Crystal	Space group	System	Theory	Remark	Result
bare (110)-oriented tungsten surface	-	C atom (bonded to 3 H and N; one of 4 alike) of intact adsorbed Hf(NEtMe)4, adsorbate coverage of 0.67 per nm²	RPBE ΔSCF on r2SCAN+rVV10 geometries	its lab check passed, but had no case like this	core-level C 1s binding energy (from the Fermi level, calibrated to one measured line) 285.41 eV
iodine loss from adsorbed SiH2I2 (SiH2I2* → SiH2I* + I*) on the Si-terminated C54-TiSi2(111) slab carrying 10.3 preadsorbed CH3/nm²	-	1.36 nm² surface supercell	harmonic transition-state theory on RPBE//rev-vdW-DF2	the layer has a lower arrangement that the search missed; the surface itself rearranges; counts from the reactant's rearranged layer; may include a further rebuilding of the surface; the barrier may be too low, as DFT didn't follow the whole path	log10 of the reaction probability per collision from the gas (300 °C, if the layer doesn't block it) -22.3
zinc-blende GaAs	F-43m	Se on As's site next to interstitial H, charge 0, C3v symmetry, local vibrational mode: the 2nd highest of 2, a bend or wag of H across its bond to Ga, 2-fold degenerate	r²SCAN	-	share of the mode's kinetic energy (on the defect's H) 0.99
monoclinic HfO2	-	pair made of a Ta-for-Hf substitution and a N-for-O substitution (Ta_Hf–N_O), charge -1, spin 1/2, on the O site with 4 Hf at a mean 2.20 Å, about C1 symmetry, nucleus: O with 2 Hf at 2.03 to 2.12 Å and 1 Ta at 2.09 Å, 2.09 Å from the atom with the most spin	r2SCAN on HSE06 geometries	in a test radical the isotropic part was over 25% off the all-electron value	isotropic ¹⁷O hyperfine coupling a 1.13 MHz; axial ¹⁷O hyperfine coupling b (A∥ = a + 2b) -1.69 MHz